Computed values

r²SCAN+rVV10 predicts that InHfS4Cl (Pmmn) has a formation energy from the elements of -1.24 eV atom⁻¹. RPBE against the same mixture predicts that Ag$_2$LiPd$_2$ (R-3m, #166) (compare: mixture) has a RPBE energy relative to the mixture of competing phases of 39 meV per atom.